First-principles data

Compound, Space group, System, Theory, Remark, Result, measured
La2NiC2, #139, -, TM, -, volume 18 Å³/atom, -
Sr2AuO2Cl, #166, -, r²SCAN, -, lowest optical phonon at the zone centre (negative if imaginary) 54.37 cm⁻¹; mean electronic relative permittivity 3.535; long-wavelength refractive index (mean over directions) 1.880; birefringence (extraordinary less ordinary index) -0.028, -
Hf2TiN2, #166, lattice fixed to that of Hf2ZrN2, GGA-PBEsol, -, phonon-limited resistivity at 300 K 98 μΩ cm, -
CaAlSiN3, P21, -, GGA-PBEsol, -, calculated band gap 3.3 eV, "CaAlSiN3 (orthorhombic, Cmc21): band gap = 4.91 eV"
ScSbSe, #129, +3% [001] uniaxial strain, MACE-MPA-0 (machine-learned potential), -, "energy relative to the unstrained cell 6.243 meV/atom; uniaxial stress, positive in tension 2.592 GPa", -
Pb3GeO6, R-3, -, M11, -, calculated smallest direct gap 6.656 eV, -
MgY2Cu, #99, lattice fixed to that of MgY2Ag, r²SCAN, doubtful: two programs disagree under PBEsol, net moment 0.4 μB/atom, -
MoAl, #129, -, revTPSS, -, density of states within about 0.2 eV of the Fermi level 0.489 states/eV per atom; mean Fermi velocity 4.553 10⁵ m/s, -